Calculations on Zn5Mg2O7 in R3m, no. 160 (at 16 GPa) with PBEsol yield an atomic volume of 10.8 Å³/atom.
Calculations on BiLi3S3 in R3c, no. 161 (at 20 GPa) with r²SCAN yield an atomic volume of 14.2 Å³/atom.
With r²SCAN+D3(BJ), we obtain for Sn2TiS3Se3 in P3m1, no. 156 an atomic volume of 23.2 Å³/atom.
With PBEsol, we obtain for SnTiCa2O6 in P4/mmm, no. 123 an atomic volume of 12.2 Å³/atom.
With PBE, we obtain for Nb3TaAs2P2 in Cm, no. 8 (+1.6% uniaxial strain along [100]) an atomic volume of 16.9 Å³/atom.
With MACE-MPA-0+D3(BJ) (machine-learned potential), we obtain for SnGe2SiO8 in Pmmm, no. 47 an atomic volume of 9.8 Å³/atom.
With EAM (force field), we obtain for AgNiCo2 in P3m1, no. 156 (+1% uniaxial strain along [0001]) an atomic volume of 12.8 Å³/atom.
With MACE-MPA-0 (machine-learned potential), we obtain for Ta3Nb3Si2 in R32 an atomic volume of 16.5 Å³/atom.
With PBEsol, we obtain for CuCo in Cmmm, no. 65 an atomic volume of 10.9 Å³/atom.
Calculations on ZrSSe in C2/m with PBE+D3(BJ) yield an atomic volume of 23.2 Å³/atom.
With r²SCAN, we obtain for SrCaZrTiO6 in P-421m an atomic volume of 12.5 Å³/atom.
Calculations on YTi3N in Pm-3m, no. 221 with PBEsol yield an atomic volume of 15.6 Å³/atom.